r2SCAN on HSE06 geometries run on monoclinic HfO2 [P21/c], Si on Hf's site next to W on Hf's site, charge -2, spin 1, about C1 symmetry, nucleus: O with 1 Si at 1.67 Å and 2 Hf at 2.11 to 2.19 Å, 4.43 Å from the atom with the most spin (remark: may be spin-contaminated) finished: e²qQ/h for ¹⁷O = -3.14 MHz, Voronoi spin population of the atom = -0.050 electrons
HSE06-D3(BJ)//r2SCAN+rVV10 run on α-cristobalite SiO2(101) with 4.9 single silanols per nm², reaction Ge-O-H* + LaCp3 → Ge-O-La(C5H5)2* + CpH (next cycle's ligand exchange; following O-H* + GeCl4 → O-GeCl3* + HCl and then O-GeCl3* + H2O → O-GeCl2(OH)* + HCl and then O-GeCl2(OH)* + H2O → O-GeCl(OH)2* + HCl and then O-GeCl(OH)2* + H2O → O-Ge(OH)3* + HCl; the grafted Ge is bonded to one O of the surface), 1.63 nm² cell finished: slab LUMO energy relative to vacuum after the reaction step (any gaseous product removed) = -1.50 eV